We ran r2SCAN on vanadium replacing Ta in TaPdCu<sub>4</sub> intermetallic (space group F-43m) (1 in 4) and found that its a is 6.743 Å, its average distance from the impurity site to the 16 nearest atoms is 2.834 Å and its relative change in mean atomic volume is -0.121 %.

We ran PBEsol on Al replacing As (AlAs) (8-fold site) in NbAs<sub>2</sub> (niobium arsenide) (space group C2/m) (1 in 24) (remark: doubtful) and found that its ΔE<sub>sub</sub> is 1.64 eV.

We ran PBEsol on Sb replacing Pb (SbPb) (site 2 of 4) in Pb<sub>4</sub>SnSe<sub>4</sub>Te (space group Cm) (1 in 12) and found that its ΔE<sub>sub</sub> is 1.21 eV.

When Br replacing Mg (BrMg) in MgC<sub>2</sub> (magnesium carbide) (space group P4<sub>2</sub>/mnm) (1 in 16) is calculated with r2SCAN, the total spin magnetic moment of the cell is 1 Bohr magnetons and the maximum local spin moment is 0.259 Bohr magnetons.